{"formula": "Cs4PF", "sg": "Pmn21", "case": "(100) surface, 11.4 Å film", "xc": "WC", "E_surf [J m⁻²]": 0.26}